First-principles data

## W₂TiSSe₅, atomically thin sheet
PET-OMAD-S (machine-learned potential) results
energy of mixing from Ti3SSe5 and W3SSe5 as such sheets: 4.264 meV/atom